Calculated properties

crystal; symmetry; system; theory; result
orthorhombic CaCdZn2O4; Amm2; -; MACE-MPA-0 (machine-learned potential); ΔHf -1.77 eV/atom
trigonal MnSiSb2; P3m1; -; LDA; net magnetization 0.79 μ_B/atom
trigonal tritin tetranitride; P31c; Ge substitutional on Sn (site 1 of 2), sublattice concentration 1/12; PBEsol; ΔE_sub -0.63 eV
rhombohedral Be3CdS2Te2; R3m; -; PBE; "a 3.918 angstrom; lattice parameter c 38.64 angstrom"